{"compound": "Mg2MnI6", "space_group": "C2/m", "method": "DFT (LDA)", "magnetization M [μB per atom]": 0.56}
{"compound": "Au7Co", "space_group": "Fm-3m", "method": "DFT-PBEsol", "remark": "not the ground state", "magnetization M [μB per atom]": 0.21}
{"compound": "WVSe2Te2", "space_group": "P3m1", "method": "LAK", "magnetization M [μB per atom]": 0.16}
{"compound": "Ni2PbO4", "space_group": "Fd-3m", "method": "WC", "magnetization M [μB per atom]": 0.44}
{"compound": "VS2", "space_group": "R3m", "system": "-3.6% uniaxial strain along [1-100], other dimensions held", "method": "PBEsol+SOC", "magnetization M [μB per atom]": 0.20}
{"compound": "ZnFeSb", "space_group": "P4/nmm", "system": "on the lattice of CuFeSb", "method": "DFT (LDA)", "magnetization M [μB per atom]": 0.62}
{"compound": "Cd3Mn3Se4Te2", "space_group": "P3m1", "method": "DFT (LDA)", "remark": "not the ground state", "magnetization M [μB per atom]": 1.23}
{"compound": "Ti3Mg2", "space_group": "R-3m", "system": "-0.8% biaxial strain in the (0001) plane", "method": "r2SCAN-L", "magnetization M [μB per atom]": 0.40}